DFT results

1. tetragonal Ga2SnTe [I-42d]: HSE06 optical birefringence at a wavelength of 248 nm based on the HSE06 electronic structure 0.110, 248 nm refractive index calculated with the HSE06 hybrid functional 2.14
2. MgCd3Te4 [Amm2]: HSE06 optical birefringence at a wavelength of 248 nm based on the HSE06 electronic structure 0.078, 248 nm refractive index calculated with the HSE06 hybrid functional 3.45
3. tetragonal ordered Cu3Ta0.5Nb0.5Te4 [P-4m2]: HSE06 optical birefringence at a wavelength of 248 nm based on the HSE06 electronic structure 0.003, 248 nm refractive index calculated with the HSE06 hybrid functional 2.18
4. orthorhombic CZSiS (Cu2ZnSiS4) [Pmn2_1]: HSE06 optical birefringence at a wavelength of 248 nm based on the HSE06 electronic structure 0.194, 248 nm refractive index calculated with the HSE06 hybrid functional 3.24
5. monoclinic Be2Te3Zn [Cc]: HSE06 optical birefringence at a wavelength of 248 nm based on the HSE06 electronic structure 0.085, 248 nm refractive index calculated with the HSE06 hybrid functional 3.98
6. monoclinic MnNa2O3 [C2/m]: HSE06 optical birefringence at a wavelength of 248 nm based on the HSE06 electronic structure 0.327, 248 nm refractive index calculated with the HSE06 hybrid functional 2.15
7. YCuTe2 [P2/m]: HSE06 optical birefringence at a wavelength of 248 nm based on the HSE06 electronic structure 0.321, 248 nm refractive index calculated with the HSE06 hybrid functional 2.43